HSE06 run on TiNb11 in Cmmm, -1% uniaxial strain along [100] finished: theoretical band-gap energy = 0.0 eV